First-principles data

Formula, Symmetry, Method, Strongest Raman line [cm-1], Strongest Raman line percent of area, Strongest Raman line efficiency [×10⁻⁹ per cm per sr], Total Raman efficiency [×10⁻⁹ per cm per sr], Mean electronic permittivity
Cs2CeCl6, P-3m1, r2SCAN+rVV10 and r2SCAN, 291, 42, 580, 1400, 3.14
Na4Ga3Si3O12Cl sodalite, -, r2SCAN, 479, 61, 43, 70, 2.34